LaAsO$_{4}$ (space group I4$_{1}$/amd) | PET-OMAD-S+D3(BJ) (machine-learned potential) | mean lattice thermal conductivity at 300 K 4.585 W/(m K) | lattice thermal conductivity across the c axis at 300 K 3.684 W/(m K) | lattice thermal conductivity along the c axis at 300 K 6.387 W/(m K) | mean lattice thermal conductivity at 300 K with a single isotope of each element 4.590 W/(m K)
Na$_{4}$SeS (space group Pmmn), (2+2) SL | PET-MAD-S 1.6+D3(BJ) (machine-learned potential) | mean lattice thermal conductivity at 300 K 4.095 W/(m K) | mean lattice thermal conductivity at 300 K with a single isotope of each element 4.128 W/(m K)
GaAlPSb (space group P-4m2), under 6 GPa pressure | PET-MAD-S 1.6+D3(BJ) (machine-learned potential) | mean lattice thermal conductivity at 300 K 21.03 W/(m K) | lattice thermal conductivity across the c axis at 300 K 23.74 W/(m K) | lattice thermal conductivity along the c axis at 300 K 15.62 W/(m K) | mean lattice thermal conductivity at 300 K with a single isotope of each element 21.50 W/(m K)
AlB$_{4}$N$_{5}$ (space group Imm2), biaxial ε$_{∥}$ = +1%, (001) plane | PET-OMat-S+D3(BJ) (machine-learned potential) | mean lattice thermal conductivity at 300 K 151.3 W/(m K) | mean lattice thermal conductivity at 300 K with a single isotope of each element 169.5 W/(m K)
PbMgSeTe (space group R3m) | DFT-r2SCAN (remark: doubtful) | mean lattice thermal conductivity at 300 K 1.009 W/(m K) | lattice thermal conductivity across the c axis at 300 K 0.984 W/(m K) | lattice thermal conductivity along the c axis at 300 K 1.060 W/(m K) | mean lattice thermal conductivity at 300 K with a single isotope of each element 1.012 W/(m K)
Ga3Sb2N (space group Cmc21) | DFT-r2SCAN | mean lattice thermal conductivity at 300 K 15.03 W/(m K) | mean lattice thermal conductivity at 300 K with a single isotope of each element 15.40 W/(m K)
tetragonal LaVO$_{4}$ (space group I4$_{1}$/amd) | DFT-r2SCAN | mean lattice thermal conductivity at 300 K 8.047 W/(m K) | lattice thermal conductivity across the c axis at 300 K 7.119 W/(m K) | lattice thermal conductivity along the c axis at 300 K 9.903 W/(m K) | mean lattice thermal conductivity at 300 K with a single isotope of each element 8.054 W/(m K)
Mg$_{3}$CdTe$_{4}$ (space group P-43m), under 1 GPa pressure | PET-OMat-S (machine-learned potential) | mean lattice thermal conductivity at 300 K 5.511 W/(m K) | mean lattice thermal conductivity at 300 K with a single isotope of each element 5.629 W/(m K)
MgZnO$_{2}$ (space group P3m1) | PET-MAD-S 1.6 (machine-learned potential) | mean lattice thermal conductivity at 300 K 44.36 W/(m K) | lattice thermal conductivity across the c axis at 300 K 49.41 W/(m K) | lattice thermal conductivity along the c axis at 300 K 34.26 W/(m K) | mean lattice thermal conductivity at 300 K with a single isotope of each element 48.65 W/(m K)
InGaPSb (space group P3m1) | PET-OMat-S (machine-learned potential) | mean lattice thermal conductivity at 300 K 3.212 W/(m K) | lattice thermal conductivity across the c axis at 300 K 3.514 W/(m K) | lattice thermal conductivity along the c axis at 300 K 2.607 W/(m K) | mean lattice thermal conductivity at 300 K with a single isotope of each element 3.227 W/(m K)
B3 ZnO | DFT-PBEsol | mean lattice thermal conductivity at 300 K 52.65 W/(m K) | mean lattice thermal conductivity at 300 K with a single isotope of each element 59.14 W/(m K) [observed: ZnO (wurtzite, P63mc): thermal conductivity 0.54 W/(cm K) (approximate value)]
rock-salt MgSe (space group Fm-3m), -0.75% uniaxial strain along [111] | PET-MAD-S 1.6 (machine-learned potential) | mean lattice thermal conductivity at 300 K 10.62 W/(m K) | lattice thermal conductivity across the c axis at 300 K 10.36 W/(m K) | lattice thermal conductivity along the c axis at 300 K 11.13 W/(m K) | mean lattice thermal conductivity at 300 K with a single isotope of each element 10.94 W/(m K)
SnSi$_{2}$C$_{3}$ (space group Imm2) | DFT-PBEsol | mean lattice thermal conductivity at 300 K 130.2 W/(m K) | mean lattice thermal conductivity at 300 K with a single isotope of each element 154.8 W/(m K)
GaAlP2 (space group P-4m2), -2.4% biaxial strain in the (110) plane | PET-OMat-S (machine-learned potential) | mean lattice thermal conductivity at 300 K 40.13 W/(m K) | lattice thermal conductivity across the c axis at 300 K 45.39 W/(m K) | lattice thermal conductivity along the c axis at 300 K 29.61 W/(m K) | mean lattice thermal conductivity at 300 K with a single isotope of each element 41.21 W/(m K)
Sc$_{2}$S$_{3}$ (space group R-3) | PET-OMAD-S (machine-learned potential) | mean lattice thermal conductivity at 300 K 4.919 W/(m K) | lattice thermal conductivity across the c axis at 300 K 5.534 W/(m K) | lattice thermal conductivity along the c axis at 300 K 3.688 W/(m K) | mean lattice thermal conductivity at 300 K with a single isotope of each element 4.931 W/(m K)
SiGe7 (space group R3) | PET-OMat-S (machine-learned potential) (remark: metallic, and in good metals electrons carry most of the heat; the lattice part leaves out scattering by electrons, so may be too high) | mean lattice thermal conductivity at 300 K 7.659 W/(m K) | lattice thermal conductivity across the c axis at 300 K 7.586 W/(m K) | lattice thermal conductivity along the c axis at 300 K 7.805 W/(m K) | mean lattice thermal conductivity at 300 K with a single isotope of each element 7.987 W/(m K)
zinc-blende CdO | DFT-r2SCAN | mean lattice thermal conductivity at 300 K 16.53 W/(m K) | mean lattice thermal conductivity at 300 K with a single isotope of each element 17.17 W/(m K)
zinc-blende BeS (space group F-43m) | DFT-PBEsol | mean lattice thermal conductivity at 300 K 182.2 W/(m K) | mean lattice thermal conductivity at 300 K with a single isotope of each element 201.8 W/(m K)
SrCa2O3 (space group P-3m1), at 6 GPa | PET-OMat-S (machine-learned potential) | mean lattice thermal conductivity at 300 K 11.20 W/(m K) | lattice thermal conductivity across the c axis at 300 K 11.93 W/(m K) | lattice thermal conductivity along the c axis at 300 K 9.731 W/(m K) | mean lattice thermal conductivity at 300 K with a single isotope of each element 11.34 W/(m K)
KNaSrSn (space group F-43m) | DFT-r2SCAN | mean lattice thermal conductivity at 300 K 1.079 W/(m K) | mean lattice thermal conductivity at 300 K with a single isotope of each element 1.084 W/(m K)
Ba$_{2}$CuO$_{2}$Cl (space group R-3m) | PET-MAD-S 1.6 (machine-learned potential) | mean lattice thermal conductivity at 300 K 3.548 W/(m K) | lattice thermal conductivity across the c axis at 300 K 4.010 W/(m K) | lattice thermal conductivity along the c axis at 300 K 2.624 W/(m K) | mean lattice thermal conductivity at 300 K with a single isotope of each element 3.576 W/(m K)
AlBN$_{2}$ (space group Pmn2$_{1}$) | PET-MAD-S 1.6+D3(BJ) (machine-learned potential) | mean lattice thermal conductivity at 300 K 69.52 W/(m K) | mean lattice thermal conductivity at 300 K with a single isotope of each element 70.90 W/(m K)
wurtzite GaN, sheared by +3% between the [0001] and [1-100] axes | PET-OMAD-S (machine-learned potential) | mean lattice thermal conductivity at 300 K 202.8 W/(m K) | lattice thermal conductivity across the c axis at 300 K 203.7 W/(m K) | lattice thermal conductivity along the c axis at 300 K 201.1 W/(m K) | mean lattice thermal conductivity at 300 K with a single isotope of each element 266.4 W/(m K) [observed: GaN (P63mc): thermal conductivity 2 W/(cm K), or 200 W/(m K) (single crystal, 1e+18 carriers per cm³, in the basal plane, 298 K, n-type, laser flash); unstrained GaN (P63mc): thermal conductivity 2 W/(cm K) (approximate); unstrained GaN (wurtzite, P63mc): thermal conductivity 225 W/(m K) (along c, low defect density, natural isotopes)]
Ga$_{3}$AlSb$_{4}$ (space group P-43m), under 8 GPa pressure | DFT-r2SCAN | mean lattice thermal conductivity at 300 K 30.27 W/(m K) | mean lattice thermal conductivity at 300 K with a single isotope of each element 31.15 W/(m K)
MgAl$_{2}$O$_{4}$ spinel, under uniaxial strain of -0.8% in the [110] direction | PET-MAD-S 1.6 (machine-learned potential) | mean lattice thermal conductivity at 300 K 34.12 W/(m K) | mean lattice thermal conductivity at 300 K with a single isotope of each element 34.58 W/(m K) [observed: unstrained MgAl2O4 (Fd-3m): thermal conductivity 15 W/(m K) (ceramic)]
rhombohedral KNbO$_{3}$ (space group R3m) | DFT-r2SCAN | mean lattice thermal conductivity at 300 K 9.327 W/(m K) | lattice thermal conductivity across the c axis at 300 K 9.509 W/(m K) | lattice thermal conductivity along the c axis at 300 K 8.963 W/(m K) | mean lattice thermal conductivity at 300 K with a single isotope of each element 9.383 W/(m K) [observed: KNbO3 (orthorhombic, Amm2): thermal conductivity 4 W/(m K)]
Li$_{2}$CdZnP$_{2}$ (space group R3m) | PET-MAD-S 1.6 (machine-learned potential) | mean lattice thermal conductivity at 300 K 4.601 W/(m K) | lattice thermal conductivity across the c axis at 300 K 4.749 W/(m K) | lattice thermal conductivity along the c axis at 300 K 4.307 W/(m K) | mean lattice thermal conductivity at 300 K with a single isotope of each element 4.709 W/(m K)
In$_{4}$PN$_{3}$ (space group P-43m) | DFT-r2SCAN | mean lattice thermal conductivity at 300 K 34.39 W/(m K) | mean lattice thermal conductivity at 300 K with a single isotope of each element 34.52 W/(m K)
SnSi$_{4}$ (space group Imm2) | PET-OMat-S (machine-learned potential) | mean lattice thermal conductivity at 300 K 34.88 W/(m K) | mean lattice thermal conductivity at 300 K with a single isotope of each element 37.57 W/(m K)
HfSnO$_{4}$ (space group P2$_{1}$/c) | DFT-r2SCAN (remark: doubtful: two programs disagree under PBEsol) | mean lattice thermal conductivity at 300 K 19.70 W/(m K) | mean lattice thermal conductivity at 300 K with a single isotope of each element 20.00 W/(m K)
ScAlWO$_{6}$ (space group P312) | DFT-r2SCAN (remark: doubtful: two programs disagree under PBEsol) | mean lattice thermal conductivity at 300 K 6.953 W/(m K) | lattice thermal conductivity across the c axis at 300 K 7.013 W/(m K) | mean lattice thermal conductivity at 300 K with a single isotope of each element 6.973 W/(m K)
NaLiMgS2 (space group P3m1) | DFT-r2SCAN | mean lattice thermal conductivity at 300 K 3.692 W/(m K) | lattice thermal conductivity across the c axis at 300 K 4.465 W/(m K) | lattice thermal conductivity along the c axis at 300 K 2.147 W/(m K) | mean lattice thermal conductivity at 300 K with a single isotope of each element 3.717 W/(m K)